manganese nickel nitride antiperovskite by DFT-r2SCAN => μ₀M (noncollinearity allowed) 0.00 T, energy of the FM state above the lowest magnetic order (collinear or noncollinear) 60 meV per magnetic atom